a 5-atom Ir cluster on bare α-Al2O3(0001), lowest flat-lying form by r²SCAN+rVV10 (remark: the program warned about an electronic state; the flat form isn't level) -> shortest Ir-Ir distance within the cluster 2.37 Å, shortest distance to a surface O atom 2.12 Å, net Bader charge on the cluster -0.61 e, net Hirshfeld spin moment on the cluster 2.6 μB, adhesion energy against the free cluster frozen in this shape (positive if bound) 6.91 eV
Ir_3 on F-terminated TiN(111), F filling every site of the next N layer, minimum-energy geometry found, adsorbate–surface reaction allowed by r²SCAN+rVV10 (remark: it reacts with the surface, and a lower structure may well be missing; an idealized termination) -> shortest Ir-Ir distance within the cluster 2.54 Å, shortest distance to a surface F atom 1.92 Å, net Bader charge on the cluster -0.99 e, net Hirshfeld spin moment on the cluster 0.6 μB, adhesion energy against the free cluster frozen in this shape (positive if bound) 8.00 eV
a 3-atom Ir cluster on Al(111), lowest form found, including any reaction with the surface by r²SCAN+rVV10 (remark: may include a change of the surface itself; it reacts with the surface, and a lower structure may well be missing) -> shortest Ir-Ir distance within the cluster 3.18 Å, shortest distance to a surface Al atom 2.35 Å, net Hirshfeld spin moment on the cluster 0.0 μB, adhesion energy against the free cluster frozen in this shape (positive if bound) 23.00 eV
Ir3 cluster adsorbed on clean MgO(100), most stable three-dimensional or standing geometry by r²SCAN+rVV10 -> shortest Ir-Ir distance within the cluster 2.35 Å, shortest distance to a surface O atom 2.08 Å, net Bader charge on the cluster -0.50 e, net Hirshfeld spin moment on the cluster 4.7 μB, adhesion energy against the free cluster frozen in this shape (positive if bound) 4.24 eV